At the DFT-r2SCAN level, CaWON2 (space group No. 1) shows a square of the largest thickness-shear coupling factor k of 32.1 %, a largest thin-film piezoelectric coefficient e_31,f of 4.05 C/m² and a (e_31,f²/ε)_max of 30.2 GPa.

According to HSE06+SOC, holes in HgTeO3 (space group No. 2) has a thermoelectric power at 900 K and a carrier density of 1e+18 cm⁻³ of 758 μV/K, a thermoelectric power at 900 K and a carrier density of 1e+19 cm⁻³ of 560 μV/K, a thermoelectric power at 900 K and a carrier density of 1e+20 cm⁻³ of 363 μV/K and a thermoelectric power at 900 K and a carrier density of 1e+21 cm⁻³ of 177 μV/K.

At the DFT-r2SCAN level, YAlO3 (space group No. 26) shows a frequency of the strongest IR mode of 391 cm⁻¹, an IR intensity of the most intense mode of 730 km/mol, a total infrared intensity of 4057 km/mol and a max. polar LO freq. of 890 cm⁻¹.

According to DFT-r2SCAN, BaSn2O3 (space group Cmcm) has an E_hull of 88 meV per atom, an atomisation energy per atom of 4.81 eV atom⁻¹, a mass per unit volume of 5.62 g/cm3 and a formation energy E_f calculated with spin–orbit coupling (SOC) of -1.958 eV atom⁻¹.